DFT-PBEsol run on Cu₆Sc₂Ge (C2/m), +3% uniaxial strain along [100], other dimensions held finished: density of states N(E) averaged over approximately EF ± 0.2 eV = 0.566 states/eV per atom, uniaxial stress (tension positive) = 5.757 GPa
DFT-r2SCAN run on Co₃Si (Pm3̄m) finished: density of states N(E) averaged over approximately EF ± 0.2 eV = 0.796 states/eV per atom, ⟨vF⟩ = 3.421 10⁵ m/s, spin polarisation near the Fermi level = -44.31 %, Hill-averaged shear modulus GH = 68.28 GPa, VRH-averaged elastic modulus E = 180.0 GPa, single-crystal elastic constant C11 = 198.1 GPa
DFT-r2SCAN run on BiP (C2/m), at 0.5 GPa finished: density of states N(E) averaged over approximately EF ± 0.2 eV = 0.231 states/eV per atom
AM05 run on Pt₄RhCo (Cmmm) finished: density of states N(E) averaged over approximately EF ± 0.2 eV = 1.246 states/eV per atom, spin polarisation near the Fermi level = -17.89 %, highest spin magnetic moment among all atomic sites = 1.968 Bohr magnetons